Formula & System & Functional & Remark & Oxygen-17 quadrupolar coupling C_Q [MHz] & Electric-field-gradient (EFG) asymmetry η \\
\hline
amorphous InGaZnO4 (cooled at 270 K/ps) & O atom (bonded to 1 In, 1 Ga and 2 Zn at 1.85 to 2.14 Å), defect-free, quenched sample 2 & r2SCAN & such values missed their lab check; a learned potential made the glass & -3.65 & 0.29 \\